Calculated properties

* Co6CuP4 (P-6m2): DFT (r2SCAN) mean Co Bader volume 9.6 Å³, mean Cu Bader volume 10.9 Å³, mean P Bader volume 12.7 Å³
* Mg2Ag3 (I4/mmm): DFT (r2SCAN) mean Mg Bader volume 6.2 Å³, mean Ag Bader volume 25.5 Å³
* SrYCoO4 (I4mm): r2SCAN+U mean Sr Bader volume 14.9 Å³, mean Y Bader volume 12.7 Å³, mean Co Bader volume 7.0 Å³, mean O Bader volume 12.1 Å³
* Mo2Ga (I4/mmm): DFT (r2SCAN) mean Mo Bader volume 15.8 Å³, mean Ga Bader volume 14.2 Å³
* KFeUSe3 (Cmcm): r2SCAN+rVV10 mean K Bader volume 21.0 Å³, mean Fe Bader volume 14.2 Å³, mean U Bader volume 20.7 Å³, mean Se Bader volume 34.0 Å³
* TlPtF6 (R-3): DFT (r2SCAN) mean Tl Bader volume 23.3 Å³, mean Pt Bader volume 12.4 Å³, mean F Bader volume 14.8 Å³
* Mg2Pt4Cu3 (C2/m): DFT (r2SCAN) mean Mg Bader volume 5.0 Å³, mean Pt Bader volume 20.3 Å³, mean Cu Bader volume 12.2 Å³
* Y3Mg3PdPt2 (P-62m): DFT (r2SCAN) mean Y Bader volume 16.5 Å³, mean Mg Bader volume 7.6 Å³, mean Pd Bader volume 42.2 Å³, mean Pt Bader volume 38.7 Å³
* MoRh3Zn2 (P4/mmm): DFT (r2SCAN) mean Mo Bader volume 13.3 Å³, mean Rh Bader volume 16.0 Å³, mean Zn Bader volume 10.6 Å³
* Bi2CuS4 (Pnma): r2SCAN+rVV10 mean Bi Bader volume 22.1 Å³, mean Cu Bader volume 17.5 Å³, mean S Bader volume 28.2 Å³
* Ca3GaAl3 (C2/m): DFT (r2SCAN) mean Ca Bader volume 16.0 Å³, mean Ga Bader volume 32.7 Å³, mean Al Bader volume 32.3 Å³
* KMo3S3 (P63/m): r2SCAN+rVV10 mean K Bader volume 20.3 Å³, mean Mo Bader volume 14.0 Å³, mean S Bader volume 27.5 Å³
* V3FePt12 (P4/mmm): DFT (r2SCAN) mean V Bader volume 9.2 Å³, mean Fe Bader volume 9.6 Å³, mean Pt Bader volume 16.6 Å³
* Y5SbS4 (Immm): DFT (r2SCAN) mean Y Bader volume 15.8 Å³, mean Sb Bader volume 37.3 Å³, mean S Bader volume 28.2 Å³
* Zr2Se3 (C2/m): DFT (r2SCAN) mean Zr Bader volume 14.2 Å³, mean Se Bader volume 29.3 Å³
* C-type Dy2O3: DFT (r2SCAN) mean Dy Bader volume 14.0 Å³, mean O Bader volume 15.4 Å³
* Pd5PtBi2 (Pbam): DFT (r2SCAN) mean Pd Bader volume 16.5 Å³, mean Pt Bader volume 19.0 Å³, mean Bi Bader volume 18.5 Å³
* VMo2Rh3 (Cmmm): DFT (r2SCAN) mean V Bader volume 9.8 Å³, mean Mo Bader volume 13.5 Å³, mean Rh Bader volume 16.0 Å³
* CaPtInSn (Amm2): DFT (r2SCAN) mean Ca Bader volume 14.2 Å³, mean Pt Bader volume 27.4 Å³, mean In Bader volume 23.3 Å³, mean Sn Bader volume 25.7 Å³
* Na2TmWO4(PO4) (Ibca): DFT (r2SCAN) mean Na Bader volume 9.7 Å³, mean Tm Bader volume 11.5 Å³, mean W Bader volume 11.7 Å³, mean P Bader volume 2.7 Å³, mean O Bader volume 17.0 Å³
* CaNi2In5 (Immm): DFT (r2SCAN) mean Ca Bader volume 16.4 Å³, mean Ni Bader volume 18.0 Å³, mean In Bader volume 23.9 Å³
* TaFe4Ag (F-43m): DFT (r2SCAN) mean Ta Bader volume 15.2 Å³, mean Fe Bader volume 12.2 Å³, mean Ag Bader volume 16.7 Å³
* Na5TlSn3 (P21/c): DFT (r2SCAN) mean Na Bader volume 12.1 Å³, mean Tl Bader volume 49.9 Å³, mean Sn Bader volume 53.9 Å³
* Rh2IrSe6 (C2/m): DFT (r2SCAN) mean Rh Bader volume 15.7 Å³, mean Ir Bader volume 17.6 Å³, mean Se Bader volume 20.8 Å³